Q: What does HSE06 on r2SCAN geometries give for an In atom (bonded to 5 O at 2.06 to 2.25 Å) in amorphous indium zinc oxide with an atomic In:Zn ratio of 5:1 (defect-free, quenched sample 7) (remark: such values missed their lab check, which had only other elements; a learned potential made the glass)?
A: The quadrupole coupling C_Q of ¹¹⁵In is -260 MHz.

Task: estimate the DFT (r2SCAN) result for an In atom (neighbours O at 2.12, 2.15, 2.15 and 2.30 Å; H at 1.82 Å; nearest metal Zn at 3.04 Å; 1.82 Å from the defect) at interstitial H (charge -1; as H on metal; nearest metals In at 1.8 Å, Ga at 1.9 Å, In at 2.5 Å, Zn at 2.6 Å and In at 3.2 Å) in amorphous 2:3:1 indium-gallium-zinc oxide (remark: such values missed their lab check, which had only other elements; a learned potential made the glass; usually not the lowest form at this charge).
Answer: quadrupole coupling C_Q of ¹¹⁵In 262 MHz and field-gradient asymmetry η 0.38

Q: What does DFT (r2SCAN) give for an In atom (bonded to 5 O; 3.69 Å from the defect) at an O vacancy holding two H (charge 0; as two H on metals; the missing O was bonded to 3 Ga; nearest metals Ga at 2.1 Å, Ga at 2.3 Å, Ga at 2.9 Å, Zn at 3.0 Å and Ga at 3.2 Å) in amorphous In-Ga-Zn oxide (In:Ga:Zn = 1:4:1) (remark: such values missed their lab check, which had only other elements; a learned potential made the glass; includes a lasting rearrangement of the glass)?
A: The quadrupole coupling C_Q of ¹¹⁵In is -201 MHz and the field-gradient asymmetry η is 0.27.

Q: What does LAK on r2SCAN geometries give for an In atom (bonded to 4 O; to 5 O without the defect; 2.50 Å from the defect) at an O vacancy holding one H (charge +1; as H on metal; the missing O was bonded to 2 In and 2 Zn; nearest metals Zn at 1.9 Å, Zn at 1.9 Å, In at 2.1 Å, In at 2.5 Å and Zn at 3.7 Å) in amorphous 3:1:1 indium-gallium-zinc oxide (remark: such values missed their lab check, which had only other elements; a learned potential made the glass)?
A: The quadrupole coupling C_Q of ¹¹⁵In is 280 MHz.

Q: What does HSE06 on r2SCAN geometries give for an In atom (bonded to 5 O at 2.13 to 2.33 Å) in amorphous 5:1:6 indium-gallium-zinc oxide (defect-free, quenched sample 5) (remark: such values missed their lab check, which had only other elements; a learned potential made the glass)?
A: The quadrupole coupling C_Q of ¹¹⁵In is -130 MHz.

Task: estimate the LAK on r2SCAN geometries result for an In atom (bonded to 6 O; 3.74 Å from the defect) at an O vacancy with one H 2.6 Å away (charge -1; as H on metal; the missing O was bonded to 3 In and 1 Zn; the metals nearest to the vacant site are In at 1.8 Å, Zn at 2.3 Å, In at 2.3 Å, In at 2.6 Å and Zn at 2.8 Å) in amorphous In-Ga-Zn oxide (In:Ga:Zn = 2:1:3) (remark: such values missed their lab check, which had only other elements; a learned potential made the glass; it may ionize in a larger cell; metals trap two of the electrons, and in HSE06 such forms are almost never as stable as charge +1).
Answer: quadrupole coupling C_Q of ¹¹⁵In -204 MHz

Task: estimate the HSE06 on r2SCAN geometries result for an In atom (bonded to 7 O; 3.54 Å from the defect) at an O vacancy holding one H (charge -1; as H on metal; the missing O was bonded to 2 Ga; nearest metals Ga at 1.4 Å, Ga at 1.7 Å, Ga at 2.6 Å, In at 2.9 Å and In at 3.5 Å) in amorphous indium gallium oxide with an atomic In:Ga ratio of 1:2 (remark: such values missed their lab check, which had only other elements; a learned potential made the glass; metals trap two of the electrons, and in HSE06 such forms are almost never as stable as charge +1).
Answer: quadrupole coupling C_Q of ¹¹⁵In -76 MHz

Task: estimate the LAK on r2SCAN geometries result for an In atom (neighbours O at 2.08, 2.08, 2.10, 2.14 and 2.28 Å; nearest metal In at 3.03 Å; 2.28 Å from the defect) at an O vacancy (charge +2; the missing O was bonded to 1 In and 2 Ga; nearest metals Ga at 2.1 Å, In at 2.3 Å, Ga at 2.4 Å, Ga at 3.0 Å and In at 3.5 Å) in amorphous In-Ga oxide (In:Ga = 1:1) (remark: such values missed their lab check, which had only other elements; a learned potential made the glass).
Answer: quadrupole coupling C_Q of ¹¹⁵In 290 MHz and field-gradient asymmetry η 0.35

Q: What does LAK on r2SCAN geometries give for an In atom (bonded to 5 O; 2.61 Å from the defect) at an O vacancy holding one H (charge +1; as H on metal; the missing O was bonded to 2 In and 2 Zn; nearest metals In at 1.9 Å, Zn at 2.0 Å, Zn at 2.4 Å, In at 2.6 Å and Ga at 3.5 Å) in amorphous 5:1:3 indium-gallium-zinc oxide (remark: such values missed their lab check, which had only other elements; a learned potential made the glass; the sign means little, as η is near 1)?
A: The quadrupole coupling C_Q of ¹¹⁵In is 243 MHz.

Task: estimate the DFT (r2SCAN) result for an In atom (bonded to 6 O at 2.06 to 2.51 Å) in amorphous In-Ga-Zn oxide (In:Ga:Zn = 3:2:1) (defect-free, quenched sample 5) (remark: such values missed their lab check, which had only other elements; a learned potential made the glass).
Answer: quadrupole coupling C_Q of ¹¹⁵In -220 MHz and field-gradient asymmetry η 0.36

Task: estimate the HSE06 on r2SCAN geometries result for an In atom (bonded to 6 O; 3.75 Å from the defect) at interstitial H (charge -1; as H on metal; nearest metals In at 1.8 Å, In at 3.1 Å, In at 3.4 Å, In at 3.5 Å and In at 3.5 Å) in amorphous In-Ga-Zn oxide (In:Ga:Zn = 4:1:1) (remark: such values missed their lab check, which had only other elements; a learned potential made the glass; usually not the lowest form at this charge).
Answer: quadrupole coupling C_Q of ¹¹⁵In -132 MHz

Task: estimate the DFT (r2SCAN) result for an In atom (bonded to 6 O at 2.06 to 2.34 Å) in amorphous indium gallium oxide with an atomic In:Ga ratio of 2:1 (defect-free, quenched sample 7) (remark: such values missed their lab check, which had only other elements; a learned potential made the glass).
Answer: quadrupole coupling C_Q of ¹¹⁵In -316 MHz and field-gradient asymmetry η 0.77